Simulation summary

According to MACE-MPA-0 (machine-learned potential), trigonal W2SeTe3 in P3m1 (remark: doubtful: it includes the strain energy of another functional's geometry) has an energy relative to the Imm2 order with 36% unlike pairs of 3.559 meV/atom.